Computed values

Within r2SCAN+rVV10, neutral interstitial nitrogen in monoclinic Rh-Bi compound RhBi<sub>4</sub> (space group C2/m) (30-atom cell, Rh-rich growth conditions) (remark: doubtful: it includes the strain energy of another functional's geometry) is found to have a defect formation energy of 1.92 eV. A neutral nitrogen-site vacancy (next to 1 Cr and 5 Ti) in monoclinic CrTi<sub>4</sub>CN<sub>4</sub> (space group C2/m) (30-atom supercell, elemental reference states) was studied in DFT-HSE06 (remark: not the ground state; doubtful: it includes the strain energy of another functional's geometry), where its defect formation energy equals 2.57 eV. Within DFT-PBEsol, a neutral C interstitial in TiHfCN (space group P4/mmm) (32-atom cell, from the pure elements) is found to have a defect formation energy of 3.66 eV. Within DFT-HSE06, a neutral silicon-site vacancy (next to 5 Ge, 1 Nb, 4 Si and 4 Ti) in monoclinic NbTi<sub>3</sub>Ge<sub>5</sub>Si<sub>3</sub> (space group P2) (36-atom supercell, elemental reference states) (remark: doubtful: it includes the strain energy of another functional's geometry) is found to have a defect formation energy of 2.17 eV. A neutral W vacancy in TaWMo5 (space group I4mm) (35-atom cell, from the pure elements) was studied in DFT-HSE06 (remark: doubtful: it includes the strain energy of another functional's geometry), where its defect formation energy equals 4.76 eV. A neutral sulfur-site vacancy in orthorhombic MnCaOS (space group Cmc2<sub>1</sub>) (32-atom supercell, elemental reference states) was studied in DFT-PBEsol (remark: not the ground state), where its defect formation energy equals 4.02 eV. Within DFT (LDA), a neutral carbon-site vacancy (site 5 of 7) in monoclinic hafnium tantalum niobium carbide (Hf<sub>3</sub>TaNb<sub>3</sub>C<sub>7</sub>) (space group Cm) (42-atom supercell, elemental reference states) (remark: doubtful: it includes the strain energy of another functional's geometry) is found to have a defect formation energy of 0.72 eV. Within DFT-r2SCAN, neutral antimony on the yttrium site in tetragonal Sc<sub>2</sub>Y<sub>2</sub>CSb<sub>2</sub> (space group I4/mmm) (35-atom supercell, elemental reference states) is found to have a defect formation energy of 3.39 eV. Within LAK, neutral interstitial oxygen in tetragonal Ta-Pd-Al compound TaPd<sub>6</sub>Al (space group P4/mmm) (32-atom supercell, elemental reference states) (remark: doubtful: it includes the strain energy of another functional's geometry) is found to have a defect formation energy of -0.07 eV. A neutral Te interstitial in CdHg2ZnTe4 (space group P1) (32-atom cell, from the pure elements) was studied in DFT-HSE06 (remark: doubtful: it includes the strain energy of another functional's geometry), where its defect formation energy equals 1.63 eV. Neutral interstitial oxygen in monoclinic Sr<sub>2</sub>Sb<sub>2</sub>O<sub>2</sub>S<sub>3</sub> (space group C2/m) (27-atom supercell, elemental reference states) was studied in DFT-PBEsol, where its defect formation energy equals -1.02 eV. Within DFT-HSE06, a neutral Ru-on-Y antisite (14-fold site) in Y4RuPt3 (space group P4/mmm) (32-atom cell, from the pure elements) (remark: doubtful: it includes the strain energy of another functional's geometry) is found to have a defect formation energy of 3.99 eV. A neutral oxygen-site vacancy in orthorhombic barium tin oxide (Ba<sub>3</sub>SnO) (space group Imma) (30-atom supercell, elemental reference states) was studied in MS-B86bl (remark: doubtful: it includes the strain energy of another functional's geometry), where its defect formation energy equals 5.90 eV. Within DFT-HSE06, a neutral oxygen-site vacancy (site 3 of 3) in monoclinic Sc<sub>5</sub>NO<sub>5</sub> (space group C2/m) (33-atom supercell, elemental reference states) (remark: doubtful: it includes the strain energy of another functional's geometry) is found to have a defect formation energy of 6.63 eV. A neutral manganese-site vacancy in tetragonal MnRbCl<sub>2</sub>Br (space group I4/mcm) (40-atom supercell, elemental reference states) was studied in r2SCAN+rVV10, where its defect formation energy equals 3.82 eV. A neutral Ag vacancy (site 2 of 2) in Ag4GeSb3Te8 (space group R-3m) (32-atom cell, from the pure elements) was studied in DFT-r2SCAN, where its defect formation energy equals -0.03 eV.